First-principles data

| crystal | space group | system | theory | remark | result | experimental value |
|---|---|---|---|---|---|---|
| NbSc₂NaO₆ | R3 | - | MACE-MPA-0 (machine-learned potential) | - | lowest Γ-point phonon frequency excluding acoustic modes (imaginary reported as negative) 140.5 cm-1 | - |
| tetragonal Ta$_2$TiWCo$_8$ | P$\bar{4}$m2 | at 6 GPa | LAK | doubtful | D(E) averaged from about 0.4 eV below to about 0.4 eV above E$_F$ 0.883 states/eV per atom; spin polarisation of the electronic states near the Fermi level -3.99 %; maximum site-projected spin moment 1.674 μ_B | - |
| tetragonal ScAgCu$_2$F$_8$ | I$\bar{4}$ | +3.6% biaxial strain in the (001) plane | SCAN+rVV10 | - | net magnetization 0.17 Bohr magnetons per atom | - |
| rhombohedral TiFeO$_3$ | R$\bar{3}$c | - | PBEsol | not the ground state | net magnetization 0.80 Bohr magnetons per atom | - |
| cubic HfIrCuIn | F$\bar{4}$3m | - | PBEsol | - | incompressibility 178 GPa | - |
| rhombohedral Cs$_4$RbCuSb$_2$ | R$\bar{3}$m | +1% uniaxial strain along [1-100] | HSE06 | - | calculated lowest direct bandgap 1.499 eV; E$_{strained}$ − E$_{unstrained}$ 0.064 meV/atom; stress along the uniaxial loading direction (positive for tension) 0.061 GPa | - |
| orthorhombic CdHg$_3$MgSe$_5$ | Imm2 | at 4.5 GPa | B3LYP | - | calculated electronic band gap 1.13 eV | - |
| rhombohedral HfTi$_3$C$_2$N$_2$ | R$\bar{3}$m | - | PBEsol | - | C$_{33}$ 513.5 GPa; C$_{44}$ 208.1 GPa; ν$_H$ 0.210; polycrystalline longitudinal elastic wave velocity v$_l$ 8.383 km s⁻¹; speed of sound (shear waves, polycrystal) 5.080 km s⁻¹; Debye temperature from elastic constants 771.1 K | - |
| Pb3ZnSnS5 | R3m | - | MACE-MPA-0 (machine-learned potential) | without LO-TO splitting | ω$_{max}$(Γ) 250 cm-1 | - |
| rhombohedral PdCo$_3$GeSi$_3$ | R3 | at 10 GPa | r²SCAN | - | D(E) averaged from about 0.2 eV below to about 0.2 eV above E$_F$ 0.408 states/eV per atom | - |
| Al2Ga3N3As2 | C2 | +3% biaxial strain in the (001) plane, other dimensions held | HSE06 | - | calculated lowest direct bandgap 1.686 eV; E$_{strained}$ − E$_{unstrained}$ 23.44 meV/atom; average in-plane stress (σ$_{xx}$ + σ$_{yy}$)/2 (tensile > 0) 8.209 GPa | - |
| tetragonal Pd$_5$CuIn$_4$ | P4/mmm | - | r²SCAN | - | D(E) averaged from about 0.2 eV below to about 0.2 eV above E$_F$ 0.351 states/eV per atom | - |
| trigonal magnesium fluorotitanate | P$\bar{3}$1c | +1.5% uniaxial strain along [0001] | HSE06 | - | avg. transverse strain ε$_T$ -0.410 % | - |
| hexagonal trilithium nitride | P6/mmm | -1.2% biaxial strain in the (0001) plane | TASK | - | m$_h$* (harmonic average over directions) 1.631 m0 | - |
| tetragonal Fe$_5$PtCoNi$_3$ | P4mm | - | PBEsol | - | D(E) averaged from about 0.2 eV below to about 0.2 eV above E$_F$ 0.860 states/eV per atom; spin polarisation of the electronic states near the Fermi level -49.26 %; maximum site-projected spin moment 2.672 μ_B; MAE per atom (> 0 for easy axis) 0.323 meV/atom; magneto-crystalline anisotropy energy (MAE) per volume (positive values favour an easy axis) 4.540 MJ/m³; orbital magnetic moment μ$_L$ of the most magnetic species 0.059 μ_B | - |
| orthorhombic Cu$_2$InAlSe$_4$ | Fmm2 | - | r2SCAN0 | - | median of the optical transition energies 6.771 eV | - |
| tetragonal In$_4$GeS$_3$ | I4/mmm | at 1 GPa | PBEsol | - | mean atomic volume 21.3 A^3/atom | - |
| cubic VSi | P2$_1$3 | - | HSE06 | - | D(E) averaged from about 0.2 eV below to about 0.2 eV above E$_F$ 0.297 states/eV per atom; VRH shear modulus G 66.02 GPa; isotropic Young's modulus in the Voigt–Reuss–Hill (VRH) scheme 178.6 GPa; C$_{11}$ 282.2 GPa; C$_{12}$ 161.2 GPa; C$_{44}$ 69.96 GPa | - |
| monoclinic C$_4$H$_{10}$N$_4$O$_2$ | P2$_1$/c | +3.6% shear strain between [010] and [001] | HSE06+D3 | - | average nearest-neighbor distance 1.085 Å; shortest H–neighbor distance in the first coordination shell 0.991 Å; distance from H to its farthest first-shell neighbor 1.094 Å | - |
| cubic lithium gallium nitride | Ia$\bar{3}$ | - | r2SCAN+D3(BJ) | - | calculated electronic band gap 3.07 eV | optical gap = 4.15 eV (optical absorbance) |
| rhombohedral Ga$_3$Al$_4$P$_6$As | R3m | - | ωB97X | doubtful: the result may have an error that comes from the set-up or the analysis | calculated lowest direct bandgap 11.01 eV | - |
| tetragonal Hg$_4$SSe$_2$Te | I$\bar{4}$2m | - | Stillinger-Weber (force field) | - | incompressibility 53 GPa | - |
| tetragonal PrRhNiSnSb | P4/nmm | - | PBEsol+DMFT | - | largest lasting magnetic moment of any d shell in the paramagnetic regime 0.118 μ_B; maximum instantaneous local moment of a d shell 1.173 μ_B; m*/m$_{band}$ 1.123 | - |
| ScIrCoGe | F-43m | at 10 GPa | SCAN+rVV10 | - | net magnetization 0.26 Bohr magnetons per atom | - |
| tetragonal Hf$_4$CoP | P4/mcc | -0.75% uniaxial strain along [001] | LAK | - | calculated electronic band gap 0.00 eV | - |
| Pt8Li | I4/mmm | on the lattice of Pt8Cu | r²SCAN | - | average nearest-neighbor distance 2.705 Å; ⟨d⟩ from the Li site to its 12 NNs 2.723 Å | - |
| orthorhombic CaPb$_2$Te$_3$ | Immm | -0.5% uniaxial strain along [010] | r²SCAN | - | electron effective mass m* 0.17 m0 | - |
| NaLiNb2S4 | P-3m1 | - | PET-OMat-S (machine-learned potential) | without LO-TO splitting | ω$_{max}$(Γ) 389 cm-1 | - |
| tetragonal BaAgGa$_3$ | I4mm | - | SCAN+rVV10 | - | mean atomic volume 22.5 A^3/atom | - |
| monoclinic PbCr$_2$O$_5$ | P2$_1$/m | - | PBEsol | not the ground state | ΔH$_f$ -1.66 eV/atom | - |
| rhombohedral CaCu$_4$As$_2$ | R$\bar{3}$m | +2.4% shear strain between [11-20] and [1-100] | PET-OMat-S (machine-learned potential) | - | E$_{strained}$ − E$_{unstrained}$ 1.273 meV/atom; shear stress σ$_s$ 1.048 GPa | - |
| orthorhombic Ca$_4$Pd$_3$Zn | Pmm2 | - | HSE06 | doubtful: it includes the strain energy of another functional's geometry | ΔH$_f$ -0.65 eV/atom | - |